{"formula": "Rh3Zn3Ga", "sg": "Cmmm, no. 65", "xc": "DFT (r2SCAN)", "interband ε_2 at 3 eV": 9.8, "interband ε_2 at 5 eV": 6.6}